Simulation summary

Electrons in Sr3Sc2TeO9 (space group P-3m1) was studied in HSE06+SOC, where its thermoelectric power at 900 K and a carrier density of 1e+18 cm⁻³ equals -697 μV K⁻¹, its thermoelectric power at 900 K and a carrier density of 1e+19 cm⁻³ equals -499 μV K⁻¹, its thermoelectric power at 900 K and a carrier density of 1e+20 cm⁻³ equals -308 μV K⁻¹ and its thermoelectric power at 900 K and a carrier density of 1e+21 cm⁻³ equals -142 μV K⁻¹. Cu2MgO4 (space group I41/amd) (at 300 K) was studied in DFT (r2SCAN), where its force from third-order IFCs as % of that from second-order IFCs at classical thermal displacements equals 16, its 100 × τ_4ph⁻¹/τ_total⁻¹ for heat-carrying modes equals 8 and its percentage of κ_lat carried by phonon coherences equals 3. SnSbF5 (space group Pbcm, no. 57) was studied in r2SCAN+rVV10 (remark: without LO-TO splitting), where its top zone-centre optical mode equals 559 cm⁻¹. Within r2SCAN+rVV10, β-TeO2 (at T = 300 K) is found to have a force from third-order IFCs as % of that from second-order IFCs at classical thermal displacements of 15, a 100 × τ_4ph⁻¹/τ_total⁻¹ for heat-carrying modes of 9 and a percentage of κ_lat carried by phonon coherences of 6. Ge2S3 (space group Pnma, no. 62) (at T = 300 K) was studied in r2SCAN+rVV10, where its median phonon group velocity (heat-carrying modes, κ_max direction) equals 2.2 km/s and its median relaxation time of heat-carrying phonons along the highest-κ direction equals 5.3 ps. β-Co2As2O7 (space group C2/m, no. 12) was studied in hybrid DFT (HSE06), where its electronic part of the relative permittivity (ε_el) equals 3.85, its index of refraction (n) equals 1.96, its birefringence magnitude equals 0.329, its sub-gap reflectivity R equals 0.105 and its optical polarizability equals 15.3 Å³ per formula unit. PbIBr (space group Pnma, no. 62) was studied in r2SCAN+rVV10, where its pressure coefficient of the highest-frequency mode equals 3.1 cm-1/GPa, its mode Grüneisen parameter γ(ω_max) equals 0.40, its minimum Grüneisen coefficient of vibrational modes with wavenumbers of at least 50 cm-1 equals -0.7 and its B equals 19 GPa. Ba2ZnS2F2 (space group P-4m2) was studied in DFT (r2SCAN), where its Ba-projected ⟨ω_ph⟩ equals 104 cm⁻¹, its Zn-projected ⟨ω_ph⟩ equals 134 cm⁻¹, its S-projected ⟨ω_ph⟩ equals 202 cm⁻¹ and its F-projected ⟨ω_ph⟩ equals 242 cm⁻¹. Within r2SCAN+SOC, n-type carriers in NaDySe2 (space group R-3m, no. 166) is found to have a thermoelectric power at 900 K and a carrier density of 1e+18 cm⁻³ of -673 μV K⁻¹, a thermoelectric power at 900 K and a carrier density of 1e+19 cm⁻³ of -476 μV K⁻¹, a thermoelectric power at 900 K and a carrier density of 1e+20 cm⁻³ of -281 μV K⁻¹ and a thermoelectric power at 900 K and a carrier density of 1e+21 cm⁻³ of -115 μV K⁻¹. Al2SiS (space group I-42d) was studied in r2SCAN+SOC, where its S_undoped(900 K) equals -406 μV K⁻¹. perovskite LuGaO3 was studied in DFT (r2SCAN), where its Lu-projected ⟨ω_ph⟩ equals 132 cm⁻¹, its Ga-projected ⟨ω_ph⟩ equals 243 cm⁻¹ and its O-projected ⟨ω_ph⟩ equals 445 cm⁻¹. Within r2SCAN+rVV10, CsEr6CI12 (space group R-3) (remark: may be too low, without LO-TO splitting) is found to have an ω_max of 294 cm⁻¹. BaCu2V2O8 (space group I-42d, no. 122) (at T = 300 K) was studied in DFT (r2SCAN), where its a-axis phonon thermal conductivity κ_ph equals 1.3 W/m-K, its lattice thermal conductivity along the b axis equals 1.3 W/m-K and its κ_L along c equals 2.7 W/m-K. GaAl7O12 (space group R-3) was studied in DFT (r2SCAN), where its average static dielectric constant equals 10.2, its mean polar optical phonon energy equals 103 meV and its average phonon energy equals 61 meV. Within r2SCAN+rVV10, La3Cu3Bi4 (space group I-43d, no. 220) is found to have an ω_max of 163 cm⁻¹, a frequency of the highest longitudinal optical (LO) mode at the Γ point of 163 cm⁻¹, a centroid of the phonon DOS of 105 cm⁻¹, a Debye temperature from the mean phonon frequency of 201 K, a largest gap in the vibrational density of states (VDOS) of 7 cm⁻¹ and a vibrational energy at 0 K of 19.5 meV/atom. Within DFT (r2SCAN), Sr2InNbO6 (space group P21/c, no. 14) is found to have a percent change in lattice parameter a per 1% change in volume of 0.31, a Δb/b (%) per 1% ΔV/V of 0.35 and a percentage change in lattice constant c for a volume change of 1% of 0.33. MgHgSi2As4 (space group I-4, no. 82) was studied in DFT (r2SCAN), where its highest electromechanical coupling k² in the thickness-shear mode equals 0.4 %, its maximum effective transverse piezoelectric stress constant of a clamped thin film equals 0.20 C/m² and its energy harvesting figure of merit in the optimum orientation equals 0.3 GPa. Within HSE06+SOC, electrons in AgCu3In4Te8 (space group P1) is found to have a thermoelectric power at 900 K and a carrier density of 1e+18 cm⁻³ of -346 μV K⁻¹, a thermoelectric power at 900 K and a carrier density of 1e+19 cm⁻³ of -189 μV K⁻¹ and a thermoelectric power at 900 K and a carrier density of 1e+20 cm⁻³ of -128 μV K⁻¹. LaGeBO5 stillwellite (space group P31, no. 144) was studied in DFT (r2SCAN), where its calculated energy gap of the non-polar reference equals 4.67 eV. NaCd2Zn2P3 (space group R-3m) (at 300 K) was studied in DFT (r2SCAN), where its force from third-order IFCs as % of that from second-order IFCs at classical thermal displacements equals 25, its 100 × τ_4ph⁻¹/τ_total⁻¹ for heat-carrying modes equals 14 and its percentage of κ_lat carried by phonon coherences equals 5. Within r2SCAN+rVV10, Ba(SCN)Cl·H2O (space group Pnma) is found to have a root-mean-square displacement of hydrogen atoms along a at 298 K of 0.268 Å, a b-axis RMS displacement of H at 298 K of 0.204 Å, an rms vibrational amplitude of hydrogen in the c direction at 298 K of 0.218 Å, a root-mean-square displacement of sulfur atoms along a at 298 K of 0.125 Å, a b-axis RMS displacement of S at 298 K of 0.155 Å and an rms vibrational amplitude of sulfur in the c direction at 298 K of 0.155 Å. Within r2SCAN+SOC, positive charge carriers (holes) in benitoite-type KCaP3O9 is found to have a thermoelectric power at 900 K and a carrier density of 1e+18 cm⁻³ of 796 μV K⁻¹, a thermoelectric power at 900 K and a carrier density of 1e+19 cm⁻³ of 598 μV K⁻¹, a thermoelectric power at 900 K and a carrier density of 1e+20 cm⁻³ of 399 μV K⁻¹ and a thermoelectric power at 900 K and a carrier density of 1e+21 cm⁻³ of 199 μV K⁻¹. Within HSE06+SOC, positive charge carriers (holes) in La3MgAlS7 (space group P63, no. 173) is found to have a thermoelectric power at 300 K and a carrier density of 1e+18 cm⁻³ of 525 μV K⁻¹, a thermoelectric power at 300 K and a carrier density of 1e+19 cm⁻³ of 331 μV K⁻¹, a thermoelectric power at 300 K and a carrier density of 1e+20 cm⁻³ of 162 μV K⁻¹ and a thermoelectric power at 300 K and a carrier density of 1e+21 cm⁻³ of 57 μV K⁻¹. changoite (Na2Zn(SO4)2·4H2O) was studied in DFT (r2SCAN), where its specific heat at constant volume at 298 K equals 0.930 J/g·K.